Computed values

DFT (PBEsol) predicts that a sheet of HfSnMoS$_6$ has a unit-cell edge length a of 6.236 Å and a thickness between the outermost atoms of 2.829 Å. DFT (r2SCAN) gives a vanadium-for-Nb substitution in tetragonal TaNb$_2$Co$_3$ (P4/mmm) (substitution level 1/8) a unit-cell edge length a of 3.064 Å, a length of lattice vector c of 9.194 Å, a mean dopant-site bond length (CN = 8) of 2.625 Å and a relative change in mean atomic volume of -1.327 %. DFT (LDA) predicts that a Si-for-B substitution in a sheet of BN (substitution level 1/16) has a unit-cell edge length a of 2.499 Å, a thickness between the outermost atoms of 1.153 Å, a mean dopant-site bond length (CN = 3) of 1.705 Å and a relative change in area per atom of 0.929 %. rVV10 predicts that a S dopant on a Br site (site 1 of 2) in Br3Cl3Ru2 (#38) (8.33% S doping) has a unit-cell edge length a of 5.814 Å, a b of 10.76 Å, a length of lattice vector c of 6.240 Å, a mean dopant-site bond length (CN = 2) of 2.227 Å and a relative change in mean atomic volume of -0.907 %. DFT (r2SCAN) predicts that a C-for-N substitution (site 3 of 8) in monoclinic ordered GeSn$_{1.5}$Si$_{0.5}$N$_4$ (Pm) (doped with 6.25% carbon) has a unit-cell edge length a of 8.428 Å, a b of 3.232 Å, a length of lattice vector c of 8.453 Å, a mean dopant-site bond length (CN = 3) of 1.937 Å and a relative change in mean atomic volume of 0.949 %. DFT (PBE) predicts that trigonal BaCd$_2$CTe (P3m1) has a unit-cell edge length a of 4.385 Å and a length of lattice vector c of 7.991 Å. DFT (PBE) gives rhombohedral TaNbCN (R3m) a unit-cell edge length a of 3.153 Å, a length of lattice vector c of 15.51 Å, a density of 11.19 g/cm³, a mean distance to the closest neighbouring atom of 2.195 Å and a closest atom–atom distance of 2.168 Å. DFT (PBE) gives Mg4ZnO5 (R-3m) a unit-cell edge length a of 3.021 Å and a length of lattice vector c of 36.93 Å. DFT (PBEsol) predicts that rhombohedral ordered Sn$_{0.5}$Ge$_{0.5}$Se$_{0.5}$Te$_{0.5}$ (R3m) has a unit-cell edge length a of 4.174 Å, a length of lattice vector c of 20.85 Å, a density of 6.301 g/cm³, a mean distance to the closest neighbouring atom of 2.852 Å and a closest atom–atom distance of 2.851 Å. DFT (PBEsol) predicts that Si substituting for Ga in In2AlGaAsSb3 (Amm2) (1 in 4) has a unit-cell edge length a of 4.435 Å, a b of 8.787 Å, a length of lattice vector c of 12.39 Å, a mean dopant-site bond length (CN = 4) of 2.579 Å and a relative change in mean atomic volume of 0.113 %. DFT (PBEsol) gives cubic Sn$_3$C$_5$ (P$\bar{4}$3m) a unit-cell edge length a of 4.673 Å, a density of 6.772 g/cm³, a mean distance to the closest neighbouring atom of 1.842 Å and an average distance between each C atom and its closest neighbour of 1.637 Å. PBE+D3(BJ) gives a Cl-for-Se substitution in trigonal ordered GaSe$_{0.25}$S$_{0.75}$ (P3m1) (substitution level 1/4) a unit-cell edge length a of 3.644 Å, a length of lattice vector c of 15.58 Å, a mean dopant-site bond length (CN = 3) of 2.570 Å and a relative change in mean atomic volume of -0.364 %. DFT (r2SCAN) gives tetragonal Hf$_2$ZrCN$_2$ (I4mm) a unit-cell edge length a of 3.232 Å and a length of lattice vector c of 13.79 Å. DFT (PBEsol) gives orthorhombic HfWO$_4$ (Pmmm) a unit-cell edge length a of 3.025 Å, a b of 6.820 Å, a length of lattice vector c of 6.836 Å, a density of 10.04 g/cm³, a mean distance to the closest neighbouring atom of 2.017 Å and a closest atom–atom distance of 1.983 Å. DFT (PBE) gives Zn substituting for Ni in V3Co2NiSi3 (P3m1) (1 in 4) a unit-cell edge length a of 3.836 Å, a length of lattice vector c of 9.718 Å, a mean dopant-site bond length (CN = 8) of 2.478 Å and a relative change in mean atomic volume of 1.327 %. rVV10 predicts that SnPtSe4 (P-3m1) has a unit-cell edge length a of 3.883 Å and a length of lattice vector c of 11.12 Å.